W4Mo3 (No. 12), (110)-oriented surface, 8.6 Å thick
functional: HSEsol
density of states within about 0.2 eV of the Fermi energy: 0.580 states/eV per atom

CaZn2Bi2 (No. 164)
functional: r²SCAN+SOC
density of states within about 0.2 eV of the Fermi energy: 0.080 states/eV per atom

NbCrN (P4/nmm), (110) surface, 4.2 Å film
functional: DFT-HSE06
density of states within about 0.2 eV of the Fermi energy: 0.367 states/eV per atom

La2GaAl5 (No. 38), (010)-oriented surface, 13.2 Å thick
functional: rev-vdW-DF2
remark: doubtful
density of states within about 0.2 eV of the Fermi energy: 0.522 states/eV per atom

MoPt5Cu4 (No. 123)
functional: DFT-r2SCAN
density of states within about 0.2 eV of the Fermi energy: 0.697 states/eV per atom

Sc2BiS (R-3m), (11-20) surface, 7.6 Å film
functional: rev-vdW-DF2
density of states within about 0.2 eV of the Fermi energy: 0.576 states/eV per atom

Hf2TaSi2, thin (100)-oriented layer, with a thickness of about 14 Å, orientation given in the ordered crystal's own axes
functional: DFT-r2SCAN
density of states within about 0.2 eV of the Fermi energy: 0.622 states/eV per atom

NbPtSi (No. 62), (010)-oriented surface, 5.7 Å thick
functional: DFT-r2SCAN
density of states within about 0.2 eV of the Fermi energy: 0.745 states/eV per atom